Calculated properties

DFT (r2SCAN) predicts that Nd4Sb3 in I-43d has a resistivity at 300 K of 140.6 μΩ cm.
DFT (r2SCAN) predicts that NiMgGe in Pnma has a resistivity at 300 K of 17.9 μΩ cm.